DFT results

monoclinic CuScSe2 (C2/m) by r2SCAN+rVV10 (remark: doubtful: it includes the strain energy of another functional's geometry) => energy of formation -1.30 eV per atom
orthorhombic Ni5Hf (Cmmm) by r2SCAN => energy of formation -0.25 eV per atom
monoclinic HgPdTl2Cl6 (C2/m) by LDA (remark: doubtful: it includes the strain energy of another functional's geometry) => energy of formation -0.84 eV per atom
CaZnSi2 (R-3m) by r2SCAN => energy of formation -0.10 eV per atom
rhombohedral ZrAg2Cl6 (R-3) by rVV10 => energy of formation -1.40 eV per atom
orthorhombic CuIrTa (Imm2) by LDA (remark: doubtful: it includes the strain energy of another functional's geometry) => energy of formation -0.35 eV per atom
tetragonal ordered TaCuSiAs0.5P0.5 (P4mm) by PBEsol => energy of formation -0.38 eV per atom
tetragonal Nb2MgSi2 (P4/mbm) by PBEsol => energy of formation -0.49 eV per atom
In2AlSbAs2 (Cm) by PBEsol => energy of formation -0.20 eV per atom
tetragonal YLa2Ag (I-4m2) by r2SCAN+SOC => energy of formation 0.05 eV per atom
monoclinic Al6GaN3As4 (C2/m) by PET-OMat-S (machine-learned potential) => energy of formation -0.42 eV per atom
rhombohedral ordered ZnS0.2Se0.4Te0.4 (R3m) by PET-OMAD-S+D3(BJ) (machine-learned potential) => energy of formation -0.50 eV per atom
In4NPSbAs (I-4) by SG4 => energy of formation 0.01 eV per atom
tetragonal CuSc2O4 (P4/ncc) by r2SCAN+D3(BJ)-ATM (remark: not the ground state; doubtful: it includes the strain energy of another functional's geometry) => energy of formation -2.92 eV per atom
trigonal AlY3Mg2 (P-3m1) by PBEsol => energy of formation -0.23 eV per atom
ZnGa2SiN4 (Pmm2) by rVV10 (remark: doubtful: it includes the strain energy of another functional's geometry) => energy of formation -0.56 eV per atom
YLu3S8 (P1) by PBEsol => energy of formation -1.75 eV per atom
trigonal Sb2AlP2As (P-3m1) by PBEsol => energy of formation -0.03 eV per atom
tetragonal Ni2NbSi3 (P-4m2) by r2SCAN+rVV10 => energy of formation -0.36 eV per atom
ZrMoN (Pmn21) by PBEsol => energy of formation -0.92 eV per atom
trigonal ordered Hg0.25Zn0.75Se0.75Te0.25 (P3m1) by r2SCAN => energy of formation -0.59 eV per atom
trigonal ZnHg2Mg3S6 (P3m1) by LDA => energy of formation -0.97 eV per atom
triclinic ordered Mg0.5Cd0.5Se0.75S0.25 (P1) by SCAN+rVV10 => energy of formation -1.04 eV per atom
monoclinic WNbTaC2 (P2/m) by PET-MAD-S 1.6 (machine-learned potential) => energy of formation -0.51 eV per atom